Formula & Case & Functional & Remark & Result \\
\hline
sinoite (Si2N2O) & vacancy–Al complex (V_N–Al_Si), charge -1, spin 1/2, about C1 symmetry, nucleus: Si with 1 O at 1.63 Å and 3 N at 1.70 to 1.73 Å, 2.95 Å from the atom with the most spin & PBEsol on HSE06 geometries & the isotropic part lacks core polarization & isotropic hyperfine constant a(²⁹Si) -32.4 MHz; ²⁹Si dipolar hyperfine coupling T (A∥ = a_iso + 2T) -2.13 MHz \\
hydroxylated monoclinic ZrO2(-111), with 4.5 bridging OH per nm² & C atom (in CH3S; bonded to 3 H and S) of reacted MeSH (split into CH3S (on Zr) and H (on O)), coverage 0.75 per nm² & HSE06 ΔSCF on r²SCAN+rVV10 geometries & its lab check passed, but had no case like this; other products may be lower & carbon 1s ionisation energy referred to the adsorbate-free surface's vacuum level after calibration against a single measured line 289.45 eV \\